Computed values

1. Ca7Sn2Bi2 [R-3m], temperature: 900, bands: hse06, doping: 19: Boltzmann transport with scattering in proportion to the density of states (r²SCAN's bands fitted to HSE06's, with spin-orbit coupling) n-type Seebeck coefficient S (10¹⁹ cm⁻³, 900 K, DOS-proportional scattering) -431 μV K⁻¹, Seebeck coefficient at 900 K and a hole concentration of 10¹⁹ cm⁻³ (scattering rate proportional to the DOS) 411 μV K⁻¹
2. CuTlO [I41/a], temperature: 900, bands: hse06, doping: 19: Boltzmann transport with scattering in proportion to the density of states (r²SCAN's bands fitted to HSE06's, with spin-orbit coupling) n-type Seebeck coefficient S (10¹⁹ cm⁻³, 900 K, DOS-proportional scattering) -259 μV K⁻¹, Seebeck coefficient at 900 K and a hole concentration of 10¹⁹ cm⁻³ (scattering rate proportional to the DOS) 497 μV K⁻¹
3. BiTlS4 [Ibca], temperature: 900, bands: hse06, doping: 19: Boltzmann transport with scattering in proportion to the density of states (r²SCAN's bands fitted to HSE06's, with spin-orbit coupling) n-type Seebeck coefficient S (10¹⁹ cm⁻³, 900 K, DOS-proportional scattering) -125 μV K⁻¹, Seebeck coefficient at 900 K and a hole concentration of 10¹⁹ cm⁻³ (scattering rate proportional to the DOS) 192 μV K⁻¹
4. Ta2Au3Cu3Te8 [R3m], temperature: 900, bands: hse06, doping: 19: Boltzmann transport with scattering in proportion to the density of states (r²SCAN's bands fitted to HSE06's, with spin-orbit coupling) n-type Seebeck coefficient S (10¹⁹ cm⁻³, 900 K, DOS-proportional scattering) -498 μV K⁻¹, Seebeck coefficient at 900 K and a hole concentration of 10¹⁹ cm⁻³ (scattering rate proportional to the DOS) 327 μV K⁻¹